Computed values

| formula | space group | theory | result |
|---|---|---|---|
| La5Co2Pd | I4/mcm | r²SCAN | nearest neighbours (Co–Co) 2.88 Å; nearest neighbours (La–Co) 2.89 Å; nearest neighbours (La–Pd) 3.29 Å |
| Ca3Cu6Ga5 | Immm | r²SCAN | nearest neighbours (Cu–Ga) 2.47 Å; nearest neighbours (Ca–Cu) 2.91 Å |